First-principles data

Compound, Space group, System, Method, Remark, Result
adsorbate-free Si(001)-(2×1) strained biaxially by −1.5% in the surface plane, -, "reaction Ga (second layer) + Si (top layer) → Ga (top layer) + Si (second layer) (direct exchange between the top two layers; the two bonded atoms swap places directly, with no adatom or vacancy to help), 2.29 nm² surface cell", rev-vdW-DF2//r²SCAN+rVV10, not checked against measurements; its electronic state is in doubt, activation energy from an intermediate 0.88 eV; reverse activation energy 1.36 eV
HfZrO4, "P21, No. 4", "Ti_Hf, ordered phase of the alloy", DD-RSH-CAM, this method missed its lab check, lowest stable defect charge state -2 e
SnO(001) capped with amorphous Al2O3, -, O atom (bonded to 3 Al at 1.74 to 1.99 Å; 4.6 Å into the amorphous Al2O3 from the interface) in a stack, r²SCAN ΔSCF on HSE06+D3(BJ) geometries, atoms' shifts narrowly missed their lab check; one small model of the interface; includes this model's interface dipole, O 1s CLS vs. mean BE inside SnO 1.44 eV
CO* → C* + O* on C-precovered Mo(110) (8.9 C atoms/nm²), -, surface cell area 1.12 nm², harmonic transition-state theory on optB88-vdW//rev-vdW-DF2, "the same calculation in rev-vdW-DF2 missed its lab check on clean surfaces' barriers; the layer has a lower arrangement that the search missed; the surface itself rearranges; the layer rearranges into a higher form than its reference, and a lower one may exist; may include a further rebuilding of the surface; any barrier to entering the layer is left out", "log10 of the reactive sticking coefficient at 300 °C, neglecting site blocking by the layer 0.0"
amorphous gallium zinc oxide with an atomic Ga:Zn ratio of 1:5, -, "Zn atom (bonded to 4 O; to 5 O without the defect; 3.99 Å from the defect) at an O vacancy (charge +2; the missing O was bonded to 4 Zn; nearest metals Zn at 1.9 Å, Zn at 2.4 Å, Zn at 2.7 Å, Zn at 2.8 Å and Ga at 3.1 Å)", DFT-r2SCAN, "such values missed their lab check; a learned potential made the glass; includes a lasting rearrangement of the glass; the sign means little, as η is near 1", ⁶⁷Zn quadrupole coupling C_Q (eQV_zz/h) 20.4 MHz; EFG asymmetry parameter η 0.92
CH2NH on Ru/Si-terminated RuSi(110) (CsCl prototype), -, -, optB88-vdW//rev-vdW-DF2, the same calculation in rev-vdW-DF2 missed its lab check on binding energies, Gibbs free energy change on adsorption (harmonic) at 200 °C and 10 Pa 0.19 eV; Gibbs free energy change on adsorption (harmonic) at 300 °C and 10 Pa 0.46 eV; Gibbs free energy change on adsorption (harmonic) at 400 °C and 10 Pa 0.74 eV
amorphous In-Ga-Zn oxide (In:Ga:Zn = 4:2:3), -, "O atom (bonded to 1 In, 1 Ga and 1 Zn; 2.30 Å from the defect) at interstitial H (charge +1; as a hydroxyl; nearest metals Zn at 2.5 Å, In at 2.6 Å, Ga at 2.6 Å, In at 3.3 Å and Ga at 3.4 Å)", DFT-r2SCAN, "not checked against measurements; a learned potential made the glass; includes a lasting rearrangement of the glass; without the cell's charged background, about 0.2 eV higher per unit of positive charge; with the core hole its sign may differ", initial-state contribution to the O 1s binding energy shift from the average over O atoms in the defect-free film -0.16 eV; initial-state O 1s core-level binding energy shift relative to the same atom in the defect-free structure -0.03 eV
reaction TiCpCl3* → TiCl3* + (Cp)* on Si-terminated TiSi(210) (axes b < c < a), -, -, harmonic transition-state theory on RPBE//rev-vdW-DF2, DFT didn't follow the whole path, "log10 kf(200 °C) in s⁻¹ 4.1; log10 kf(300 °C) in s⁻¹ 5.7; log10 kf(400 °C) in s⁻¹ 6.8; log10 kb (s⁻¹ per site, unit coverages) at 300 °C 2.7; log10 of the reactive sticking coefficient at 300 °C -10.8"
gaseous Ir(CO)(PH3), -, name: carbonyl(phosphine)iridium, binary-encounter-Bethe (BEB) theory on Hartree-Fock orbitals with an ωB97M-V threshold, not checked against measurements; Hartree-Fock's electronic state may differ from DFT's, σ_max (total electron-impact ionization) 13.8 Å²; electron energy at the peak of the ionisation cross section 72 eV
non-crystalline Ta2O5 with 4.7 surface OH groups per square nanometer, -, "bis(dimethylamino)dimethylsilane adsorbed, 1.27 nm² supercell", ωB97M-V//r²SCAN+rVV10, not checked against measurements; one patch of a glass that a learned potential made; the slab has a lower form, "molecular E_ads, negative for exothermic adsorption -1.32 eV"
low-cristobalite SiO2 (101) facet terminated by single silanols at 4.9/nm², -, surface O atom (bonded to H and Si; donating an H bond to O; 0.3 Å below the surface's top heavy atom; one of 8 alike), r²SCAN+rVV10, -, oxygen–hydrogen bond length 0.97 Å; oxygen–silicon bond length 1.63 Å; H···A contact length of the donated hydrogen bond (A = O) 2.30 Å
gaseous WHCl2, -, name: dichlorohydridotungsten, binary-encounter-Bethe (BEB) theory on Hartree-Fock orbitals with an ωB97M-V threshold, not checked against measurements; Hartree-Fock's electronic state may differ from DFT's, electron-impact TICS at 70 eV 11.2 Å²; electron-impact TICS at 100 eV 10.8 Å²; electron-impact TICS at 200 eV 8.45 Å²; electron-impact TICS at 500 eV 4.90 Å²; electron-impact TICS at 1000 eV 2.95 Å²
HfO2, Pca21, "N on O's site, in its lowest form at each charge", DFT-HSE06, the supercell may bias an open shell's anisotropy; not checked against measurements, "slope of the defect formation energy versus biaxial strain in the (001) plane (tensile positive) for charge state 0 -23 meV/%; formation energy change per unit tensile strain under [100] uniaxial stress, defect charge 0 -3 meV/%"
pristine α-Al2O3(0001), -, "O atom (bonded to H and C) of intact adsorbed acetic acid, adsorption density 0.73 nm⁻²", r²SCAN ΔSCF on r²SCAN+rVV10 geometries, "not checked against measurements; at best metastable, as a reacted form is lower", initial-state part of the O 1s shift (relative to O bonded to H and C in gaseous AcOH) 1.89 eV
the aqueous cleavage of the Si-Si bond of SiH(OH)2-SiH3 (a cluster model of silicon) by F⁻, -, "3 further explicit waters, etchant at 1 mol/L, associative path", PBE0-D3(BJ)/SMD//B3LYP-D4, this method missed its lab check; the change with temperature is unreliable, log10 of the per-bond transition state theory rate in s⁻¹ at 80 °C in 1 M etchant 4.3
polar Pca2₁ Hf0.25Zr0.75O2 containing Y on 12.5% of cation sites together with compensating O-site vacancies on 3.12% of O sites, -, "σ = 0, single SQS configuration, Zr21Hf7Y4O62", r²SCAN+rVV10, a more distorted form of the stress-free polar phase is lower, mean atomic charge of Y from Bader analysis 2.25 e; mean atomic charge of Zr from Bader analysis 2.68 e; mean atomic charge of Hf from Bader analysis 2.72 e; mean atomic charge of O from Bader analysis -1.36 e
a free-standing (110) film of 6 cation layers cut from tetragonal (P42/nmc) ZrO2, -, "indexed on a 3.6 × 3.6 × 5.2 Å cell, with 4 H2O taken up on each face per 26 Å² cell", r²SCAN+rVV10, not checked against measurements, surface stress component parallel to the 5.08 Å lattice vector (positive = tensile) -0.54 N/m; surface stress component perpendicular to the 5.08 Å axis (positive in tension) 0.52 N/m; absolute value of the shear surface stress τxy with x parallel to the 5.08 Å lattice vector 0.01 N/m
pristine Cu(111), -, "surface Cu atom (bonded to 9 Cu, and to F of the adsorbate; 0.1 Å above the adsorbate-free surface's top heavy atom) beside intact adsorbed AlMe2F, adsorption density 1.14 nm⁻²", r²SCAN ΔSCF on r²SCAN+rVV10 geometries, "its lab check passed, but had no case like this", binding energy Eb of the copper 2p3/2 level with respect to the Fermi energy after calibration to one experimental line 932.47 eV; ΔBE(Cu 2p3/2) vs. the substrate peak -0.34 eV; initial-state contribution to the Cu 2p3/2 core-level shift relative to the substrate peak -0.34 eV; final-state contribution to the Cu 2p3/2 core-level shift relative to the substrate peak 0.00 eV
gaseous Ru(PH3), -, name: (phosphine)ruthenium, r²SCAN-D4//ωB97X-D3(BJ), "not checked against measurements; a species has a lower, rearranged form", vertical IE 6.31 eV; adiabatic ionization energy 6.18 eV; vertical electron affinity 0.89 eV
amorphous InGaZnO_x (In/Ga/Zn molar ratio 2/1/2), -, "In atom (neighbours O at 2.07, 2.19, 2.26 and 2.61 Å; nearest metal Zn at 2.89 Å; 2.74 Å from the defect) with the most spin in its sphere at an O vacancy holding one H (charge 0; as H on metal; the missing O was bonded to 1 In, 1 Ga and 1 Zn; nearest metals Ga at 1.8 Å, Zn at 1.9 Å, In at 2.7 Å, Zn at 3.0 Å and Zn at 3.3 Å)", LAK on r²SCAN geometries, not checked against measurements; a learned potential made the glass; it may ionize in a larger cell; the isotropic part lacks core polarization; this form is never the stable one in HSE06, a_iso(¹¹⁵In) 6950 MHz; ¹¹⁵In hyperfine coupling tensor principal component (smallest in magnitude) 6859 MHz; ¹¹⁵In A-tensor principal value (middle by absolute value) 6864 MHz; strongest principal hyperfine coupling to the indium-115 nucleus 7127 MHz
glassy InGaZnO4, -, "O atom (bonded to 2 In, 1 Ga and 1 Zn; 3.65 Å from the defect) at an O vacancy (charge +2; the missing O was bonded to 2 In and 2 Ga; nearest metals Ga at 2.2 Å, In at 2.3 Å, Ga at 2.3 Å, In at 2.7 Å and Zn at 3.0 Å)", HSE06 on r²SCAN geometries, such values missed their lab check; a learned potential made the glass; includes a lasting rearrangement of the glass, ¹⁷O QCC (C_Q) -3.48 MHz
amorphous InGaZnO_x (In/Ga/Zn molar ratio 2/1/3), -, "Zn atom (bonded to 4 O; 2.40 Å from the defect) at interstitial H (charge -1; as a hydroxyl; nearest metals Zn at 2.4 Å, Zn at 2.6 Å, In at 2.7 Å, In at 2.7 Å and Zn at 2.8 Å)", LAK on r²SCAN geometries, "such values missed their lab check; a learned potential made the glass; it may ionize in a larger cell; metals trap two of the electrons, and in HSE06 such forms are almost never as stable as charge +1; includes a lasting rearrangement of the glass", ⁶⁷Zn quadrupole coupling C_Q (eQV_zz/h) 21.4 MHz
O-site N in amorphous In-Zn mixed oxide ([In]:[Zn] = 2:1), -, "original O-site coordination: 1 Zn + 3 In at 2.09, 2.15, 2.17 and 2.21 Å, respectively", HISS, "a learned potential made the glass; not checked against measurements, and a related check on crystals missed; one site in one model", trap depth Ec − Et (1+/1-) 0.57 eV; trap level Et − Ev (1+/1-) 2.13 eV
SiBr3I adsorbed on the Si-terminated Mo3Si(110) surface, -, -, rev-vdW-DF2, this method missed its lab check, "adsorption energy, with more negative values meaning stronger binding -0.90 eV; formation energy (gas-phase reference states: HBr, SiH4, HI, H2) -3.80 eV"